Computed values

At the scalar-relativistic r²SCAN level, a two-atom system of uncharged Si and Fe in free space (lowest-energy state found, separate α and β spatial orbitals) (remark: spin-contaminated, so the true ground state's may differ) shows a net number of unpaired spins (1.8 Å apart) of 2 and a net number of unpaired spins (2 Å apart) of 2.
At the GGA-PBEsol level, an A-step kink (close-packed edge, square microfacet) on (111) terraces of cubic copper (Fm-3m) (calculated on vicinal (9 7 13) with 8.5 Å wide terraces and a kink–kink distance of 6.3 Å, no reconstruction) (remark: the same calculation in r2SCAN+rVV10 missed its lab check) shows a kink formation energy of 149 meV, a mean distance between thermal kinks (estimated at 25 °C for independent kinks) of 42 nm, a mean distance between thermal kinks (estimated at 200 °C for independent kinks) of 5.1 nm and a mean distance between thermal kinks (estimated at 400 °C for independent kinks) of 1.9 nm.
According to binary-encounter-Bethe (BEB) theory on Hartree-Fock orbitals with an ωB97M-V threshold, gaseous Pd(acac)2 (name: bis(acetylacetonato)palladium) (remark: not checked against measurements; Hartree-Fock's electronic state may differ from DFT's) has a total electron-impact ionization cross section at 70 eV of 31.5 Å², a total electron-impact ionization cross section at 100 eV of 31.7 Å², a total electron-impact ionization cross section at 200 eV of 26.3 Å², a total electron-impact ionization cross section at 500 eV of 16.1 Å² and a total electron-impact ionization cross section at 1000 eV of 9.89 Å².
According to r²SCAN+rVV10, a free-standing (111) film of 5 cation layers cut from cubic (Fm-3m) ZrO2 (bare, held to its symmetry) (remark: not checked against measurements; keeps its phase only while its symmetry is held) has a spacing between cation layers 1 and 2 (counted from the surface, mean of both faces) of 2.884 Å and a spacing between cation layers 2 and 3 (counted from the surface, mean of both faces) of 2.938 Å.
According to r²SCAN+rVV10, a 3-atom Ag cluster on bare TaC(100) (lowest flat-lying form) has a shortest Ag-Ag distance within the cluster of 2.73 Å, a shortest distance to a surface C atom of 2.31 Å, a net Bader charge on the cluster of -0.21 e, a net Hirshfeld spin moment on the cluster of 0.0 μB and an adhesion energy against the free cluster frozen in this shape (positive if bound) of 3.97 eV.
At the RPBE ΔSCF on r²SCAN+rVV10 geometries level, a Cl atom (bonded to 3 Ru of the surface) of adsorbed atomic Cl on H_fcc/Ru(0001) at θ_H = 1 (0.99 nm⁻² coverage) shows a core-level Cl 2p3/2 binding energy (from the Fermi level, calibrated to one measured line) of 198.46 eV.
At the DFT-LDA level, zinc- and silicon-codoped wurtzite AlN, with 16.7% and 16.7% of cation sites occupied, respectively ((0001) layer biaxially strained by +3%, one quasi-random Al<sub>32</sub>Zn<sub>8</sub>Si<sub>8</sub>N<sub>48</sub> structure, one polar domain) (remark: not checked against measurements) shows a piezoelectric constant e33 of 1.93 C/m², a piezoelectric constant e31 of -0.38 C/m², a piezoelectric constant e15 of -0.17 C/m² and a piezoelectric constant e31,f of a clamped film of -1.06 C/m².
At the r²SCAN ΔSCF on HSE06 geometries level, an Al atom (bonded to 3 O at 1.75 to 1.85 Å and 1 N at 1.88 Å; 3.6 Å from the defect's centre; 0.8 Å into the amorphous Al2O3 from the interface at the N face (000-1) of Al0.25Ga0.75N) at an O vacancy (charge 0; 2.9 Å into the amorphous Al2O3 from the interface at the N face (000-1) of Al0.25Ga0.75N) in a stack of Al<sub>2</sub>O<sub>3</sub>/Al<sub>0.25</sub>Ga<sub>0.75</sub>N(0001) (remark: atoms' shifts narrowly missed their lab check; one small model of the interface; the glass has partly ordered; the frozen core made Al's shifts 12% off in test molecules; includes this model's interface dipole) shows a core-level Al 2p binding-energy shift (relative to the mean line inside the Al0.25Ga0.75N without the defect) of 1.04 eV.
At the LC-ωPBE-D3(BJ)/SMD//B3LYP-D4 level, the Ga-As bond-breaking step in wet etching of GaAs (modeled by the Ga(OH)<sub>2</sub>(H<sub>2</sub>O)-AsH<sub>2</sub> cluster) by liquid water (+2 explicit H2O, pure H2O, hydrolysis) (remark: this method missed its lab check; the metal has fewer neighbors than in many solids, so may react far more easily than its film; the metal may hold too few waters; ωB97M-V's barriers on metals are below measured ones) shows a Gibbs energy barrier at 25 °C (largest rise from the reactants or any minimum reached first) of 65.0 kJ/mol and a log10 of the Eyring rate per bond in s⁻¹ (25 °C, in pure water) of 1.4.
At the ωB97M-V//r²SCAN+rVV10 level, W(NtBu)2(NMe2)2 adsorbed on bare α-Al2O3(0001) (molecular adsorption, coverage 0.73 nm⁻²) (remark: not checked against measurements) shows an adsorption energy (negative if bound) of -4.10 eV.
At the B2GP-PLYP-D3(BJ)//ωB97X-D3(BJ) level, the gas-phase dissociative electron attachment e⁻ + PCl2(OSiMe3) → PCl2⁻ + OSiMe3 (remark: not checked against measurements) shows a thermochemical threshold energy at 0 K of 2.93 eV.
At the rev-vdW-DF2 level, the band of the skeletal bend at Ge bonded to three Ge and N (mixed with the torsion of CH3 bonded to N; motion of the slab's own bonds; one mode per cell) at the reacting site after the step Ge-H* + SiMe3(NMe2) → Ge-NMe2* + SiHMe3 on H-saturated Ge(100)-2×1 (two H per dimer, one on each Ge) (1.3 nm² surface cell) (remark: not checked against measurements; the product may have lower forms) shows an infrared intensity (per cell, field normal to the surface) of 0.1 km/mol.
At the G0W0 from r²SCAN + r²SCAN+rVV10 relaxation energies level, a substitutional carbon impurity at the bismuth site in alpha-bismuth telluride (remark: spin-orbit coupling matters here, and is left out; not converged with the cell's size; not checked against measurements) shows a transition level above valence band (0/-1) of 0.62 eV.
At the HSE06 ΔSCF on r²SCAN+rVV10 geometries level, chlorinated monoclinic HfO2(-111), with 2.3 terminal Cl and 6.9 bridging Cl per nm² (remark: its lab check passed, but had no case like this) shows a core-level O 1s binding energy (interior line, about 6 Å deep, from the vacuum level, calibrated to one measured line) of 537.04 eV.
At the CCSD(T)//ωB97X-D3(BJ) level, the gas-phase dissociative ionization e⁻ + Hdmpd → dmpd + H⁺ + 2 e⁻ (parent molecule: 2,4-dimethyl-1,3-pentadiene, dmpd: 2,4-dimethylpentadienyl radical) shows a thermochemical threshold energy at 0 K of 17.19 eV.
According to LAK + defect scattering theory, a substitutional magnesium impurity at the copper site in monoclinic CuAl (C2/m) (Cu site, Wyckoff position 4i, nearest neighbor Al at 2.49 Å, β = 125°) (remark: not checked against measurements) has a residual resistivity in the dilute limit (averaged over directions) of 1.99 μΩ cm per at.%.
At the PBEsol on HSE06 geometries level, a substitutional sulfur impurity at the oxygen site in monoclinic IGZO (P2/m) (Ga and Zn ordered in rows, charge +3, spin 1/2, on the O site with 3 In and 1 Zn at a mean 2.12 Å, about C1 symmetry, nucleus: Zn with 3 O at 1.85 to 1.99 Å and 1 S at 2.37 Å, 2.37 Å from the atom with the most spin) (remark: this charge is never the stable one; the sign means little, as η is near 1) shows a quadrupole coupling eQVzz/h of ⁶⁷Zn of 39.7 MHz.
At the r²SCAN level, a carbon–phosphorus defect pair (C<sub>Si</sub>–P<sub>Si</sub>) in beta-silicon nitride (P6<sub>3</sub>/m) (charge -1, C1 symmetry, atom: the defect's P, with 4 N as neighbours) shows a single-atom (Einstein) wavenumber (stiffest axis, with all other atoms held) of 776 cm-1, a single-atom (Einstein) wavenumber (middle axis, with all other atoms held) of 578 cm-1 and a single-atom (Einstein) wavenumber (softest axis, with all other atoms held) of 568 cm-1.
At the HSE06 on r²SCAN geometries level, an O atom (neighbours Ga at 1.97 Å (which has 5 O), Ga at 2.01 Å (4 O), Zn at 2.03 Å (5 O), In at 2.14 Å (6 O); 2.66 Å from the defect) at an O vacancy (charge +1; the missing O was bonded to 1 In and 2 Ga; nearest metals Ga at 1.8 Å, Ga at 1.8 Å, In at 2.5 Å, Ga at 3.0 Å and Zn at 3.2 Å) in amorphous mixed oxide of indium, gallium and zinc in the atomic proportions 1:3:2 (remark: a learned potential made the glass; this form is never the stable one in HSE06) shows a net s spin on the atom (in its PAW sphere) of 0.004 electrons and a net p spin on the atom (in its PAW sphere) of 0.047 electrons.
At the r²SCAN-D4//ωB97X-D3(BJ) level, the gas-phase dissociative electron attachment e⁻ + Si(SiMe3)Cl3 → SiCl3⁻ + SiMe3 (remark: not checked against measurements) shows a thermochemical threshold energy at 0 K of 0.61 eV.
According to ωB97M-V//ωB97X-D3(BJ), the gas-phase ion-pair formation e⁻ + NbO(OMe) → Nb(OMe)⁺ + O⁻ + e⁻ (remark: not checked against measurements) has a thermochemical threshold energy at 0 K of 12.01 eV.
According to DD-RSH-CAM, a substitutional chromium impurity at the molybdenum site in 2H-molybdenum diselenide (remark: this method missed its lab check on levels) has a zero phonon line (hole capture at charge -1) of 0.79 eV.
At the PBE0-D3(BJ)//ωB97X-D3(BJ) level, the gas-phase dissociative electron attachment e⁻ + SiCl3(NSi2H6) → SiCl3⁻ + NSi2H6 (remark: not checked against measurements) shows a thermochemical threshold energy at 0 K of 1.95 eV.
According to r²SCAN, an O atom (bonded to 3 In and 1 Zn; 3.18 Å from the defect) at an O vacancy (charge +2; the missing O was bonded to 1 In, 1 Ga and 2 Zn; nearest metals In at 2.2 Å, Zn at 2.6 Å, Zn at 2.8 Å, Ga at 2.9 Å and Zn at 3.0 Å) in amorphous mixed oxide of indium, gallium and zinc in the atomic proportions 5:1:6 (remark: not checked against measurements; a learned potential made the glass; the structure isn't a minimum in HSE06; without the cell's charged background, about 0.2 eV higher per unit of positive charge; with the core hole its sign may differ) has an initial-state O 1s binding-energy shift (relative to its element's mean in the defect-free film) of 0.35 eV and an initial-state O 1s binding-energy shift (relative to the same atom without the defect) of 0.22 eV.